Computed values

[r2SCAN] Co3RhAs4 in No. 6: E_form = -0.26 eV atom⁻¹
[r2SCAN] Li2UHf2Se6 in No. 12: E_form = -1.51 eV atom⁻¹
[r2SCAN] MnRh14Cu in No. 123: E_form = -0.03 eV atom⁻¹
[r2SCAN+rVV10] Cs2NaAcCl6 in No. 14: E_form = -2.53 eV atom⁻¹